DFT results

cadmium germanium phosphide chalcopyrite was studied in HSE06, where its energy of formation equals -0.16 eV/atom. When it is measured, the formation enthalpy is -97.2 kJ/mol, or -0.252 eV/atom.